compound & functional & energy referenced to the starting point [eV] \\
\hline
Si: silicon with 2 Pd and 1 H added, in charge state +1, structure a65205 & DFT-r2SCAN & -0.77 \\